Simulation summary

La4CoSb in P2_1/m, #11 by r2SCAN meta-GGA → plasma frequency 1.68 eV, rms Fermi velocity 2.28 ×10⁵ m/s, resistivity times mean free path 41.8 ×10⁻¹⁶ Ω m², lowest plasma frequency 1.23 eV, highest plasma frequency 2.02 eV, resistivity times mean free path along best axis 29.9 ×10⁻¹⁶ Ω m²